Calculated properties

Q: What does HSE06//r2SCAN+rVV10 give for the reaction O(surface) + Cl2(g) → 2 Cl(surface) + 1/2 O2(g) on initially bare monoclinic HfO2(-111), after replacing 6.9 O per nm² by 2 Cl each (1.31 nm² cell) (remark: not checked against measurements; a rebuilt layer, which a real surface needn't reach)?
A: The average reaction energy from zero to this coverage is 0.06 eV.

Q: What does r2SCAN+rVV10//rev-vdW-DF2 give for the bond scission of adsorbed WO2Br that gives WO2* and Br* on tungsten (110) (remark: the same calculation in rev-vdW-DF2 missed its lab check; an earlier saddle may be higher)?
A: The energy barrier for the surface reaction from the adsorbed initial state is 0.32 eV.

Q: What does PBE0-D3(BJ)//ωB97X-D3(BJ) give for the gas-phase diatomic YCl dissociating to Y + Cl (remark: not checked against measurements; an atom's spin-orbit lowering may be too small)?
A: The bond dissociation energy at 0 K is 5.12 eV.

Task: estimate the HSE06 result for Nd-doped wurtzite GaN with Nd on 25% of cation sites (stress-free, Ga36Nd12N48 SQS supercell, one configuration) (remark: not checked against measurements).
Answer: kt2 (electromechanical coupling) 4.1 %

Q: What does rev-vdW-DF2//r2SCAN+rVV10 give for the etch step ClF3(g) → Cl (on 3 Nb) + 3 F (each on 3 Nb) (ClF3 breaking its Cl-F bond) on Nb (110) surface, no adsorbates (A = 1.23 nm² per surface cell) (remark: not checked against measurements)?
A: The ΔE_rxn (separated reactants → product) is -14.69 eV.

Task: estimate the r2SCAN+rVV10 result for one H2O molecule on free-standing pristine monolayer 1H-MoS2 (at the bottom of the physisorption potential well).
Answer: COM–sheet midplane separation 4.56 Å, angle between the line from the molecule's O to the mean of its H and the normal that points away from the sheet 148 degrees, QTAIM charge of the molecule -0.01 e, min. r(H_mol···S_sheet) 2.67 Å, longest O-H bond length in the molecule 0.966 Å and maximum atomic displacement in the sheet 0.00 Å

Task: estimate the HSE06 on r2SCAN geometries result for a Ga atom (bonded to 4 O; 1.90 Å from the defect) at an O vacancy (charge +2; the missing O was bonded to 3 Ga; nearest metals Ga at 1.7 Å, Ga at 1.9 Å, Zn at 3.1 Å, Zn at 3.3 Å and Ga at 3.4 Å) in amorphous In-Ga-Zn-O (In:Ga:Zn = 1:3:2) (remark: such values missed their lab check; a learned potential made the glass; includes a lasting rearrangement of the glass).
Answer: ⁷¹Ga C_Q 16.6 MHz

Q: What does HSE06 on r2SCAN geometries give for a Zn atom (bonded to 5 O; 2.75 Å from the defect) at interstitial H (charge -1; as a hydroxyl; nearest metals Zn at 2.4 Å, In at 2.7 Å, Zn at 2.8 Å, In at 2.9 Å and In at 2.9 Å) in InGaZnO4 in a low-density amorphous state at 5.24 g/cm³ (remark: such values missed their lab check; a learned potential made the glass; it may ionize in a larger cell; metals trap two of the electrons, and in HSE06 such forms are almost never as stable as charge +1)?
A: The ⁶⁷Zn NMR quadrupolar coupling parameter C_Q is 17.0 MHz.

Task: estimate the rev-vdW-DF2 + harmonic transition-state theory result for outward boron transport at the MoSi2(112) surface (tetragonal phase, Si termination) (1.2 × 10¹⁴ B atoms/cm², migration from the most favorable site 2.15–4.3 Å deep to the most favorable one no deeper than 2.15 Å) (remark: not checked against measurements; a lower route may have been missed).
Answer: log₁₀(k/s⁻¹) at 200 °C -0.2, log₁₀(k/s⁻¹) at 300 °C 2.1 and log₁₀(k/s⁻¹) at 400 °C 3.7

Task: estimate the RPBE//r2SCAN+rVV10 result for the removal of one surface atom as CO(g) on initially clean diamond(100)-(2×1) with symmetric dimers after adsorption of 15.8 O atoms per nm² (A = 1.01 nm² per surface cell) (remark: not checked against measurements; a rebuilt layer, which a real surface needn't reach; an upper bound; r2SCAN+rVV10's magnetism here may be an artefact).
Answer: ΔE_removal at the most favorable site found, with any ligands drawn from the surface 1.76 eV

Task: estimate the PBEsol ΔSCF on r2SCAN+rVV10 geometries result for an O atom (in C6H20HfN3O3Zr; bonded to Hf and Zr) of the adsorbed product of the step Hf-O-H* + Zr(NMe2)4 → Hf-O-Zr(NMe2)3* + HNMe2 (earlier: HfCl4 binds at O-H and loses Cl as HCl, then H2O replaces the grafted group's Cl with OH, releasing HCl (three times)) on α-cristobalite SiO2(101) with 4.9 single silanols per nm² (coverage 0.61 per nm²) (remark: its lab check passed, but had no case like this; the product may have lower forms).
Answer: O 1s XPS binding energy referred to the vacuum level of the surface before adsorption and calibrated to a single measured peak 535.61 eV and ΔE_B(O 1s) relative to the substrate line -2.33 eV

Task: estimate the rev-vdW-DF2 result for the reaction BC* → B* + C* on Al-terminated γ-TiAl(110).
Answer: transition-state B–C bond length for the bond being broken 2.64 Å, modulus of the imaginary harmonic frequency of the transition structure on a rigid slab 115 cm-1, Bader charge on the adsorbate in the transition state (net) -3.78 e and E_ZPE(TS) − E_ZPE(IS) -0.05 eV